Calculated properties

[B3LYP-D4/C-PCM] first transition state in the aqueous oxidation of the Si-H bond of Si(OSiH3)(SiH3)2-H (a cluster model of silicon's native oxide) by peracetic acid with HF, 3 further explicit waters, etchant at 1 mol/L, its parts already together, multistep oxidation; at this point: Si-O forms and 3 H transfers: Si-H distance (bond to the leaving group) = 1.538 Å, magnitude of the imaginary frequency = 72 cm-1, Si-O distance (forming bond) = 2.126 Å, angle between the forming bond and the bond to the leaving group = 173 degrees
[hybrid DFT (HSE06)] α-Al2O3 in R-3c, Ir on Al's site, charge +2, spin 1, about C1 symmetry, nucleus: O with 3 Al at 1.88 to 2.04 Å and 1 Ir at 1.95 Å, 1.95 Å from the atom with the most spin: isotropic ¹⁷O hyperfine coupling a = -4.05 MHz, axial ¹⁷O hyperfine coupling b (A∥ = a + 2b) = -7.41 MHz, net spin on the atom (in its Voronoi cell) = 0.080 electrons, net s spin on the atom (in its PAW sphere) = 0.001 electrons, net p spin on the atom (in its PAW sphere) = 0.061 electrons
[a mean-field microkinetic model on rev-vdW-DF2 (worse than guessing on published processes)] thermal ALD of Cu on Cu(111) from Cu(hfac)2, then O3, then H2, doses: 10 Pa for 2 s then 100 Pa for 10 s then 100 Pa for 10 s, with 5 s purges, hfac: hexafluoroacetylacetonate (remark: this model missed its lab check; the precursor already loosens a ligand as it lands; the model has no sink for the precursor's carbon, so any that stays limits growth; saturation is unsure, as dense layers rebuild the surface; self-limited growth): net Cu growth per cycle (400 °C) = 1.9 atoms/nm²
[optB86b-vdW on r2SCAN geometries] Ti2N in No. 136, In in solid solution, rich limits set by the pure elements or spontaneous vacancies, ignoring other compounds (remark: not checked against measurements; a lower, disordered structure isn't counted; this route is in doubt): equilibrium activation energy of diffusion as an interstitial, from its most stable site (Ti-rich) = 2.72 eV, equilibrium activation energy of diffusion as an interstitial, from its most stable site (N-rich) = 4.89 eV